Calculated properties

At the DFT (PBEsol) level, trigonal In2Al4As5Sb in P3m1 (on the lattice of In2Al4P5Sb) shows an orientationally averaged effective hole mass (harmonic average) of 0.226 mₑ.